According to PBEsol, Pb2HfTiO6 in R3m (remark: doubtful) has a shortest Pb nearest-neighbor distance of 2.451 Å.
According to PBEsol, CaPbNb2O6 in P4mm (remark: doubtful) has a shortest Pb nearest-neighbor distance of 2.700 Å.
At the rev-vdW-DF2 level, PbSnS2 in Cm shows a shortest Pb nearest-neighbor distance of 2.913 Å.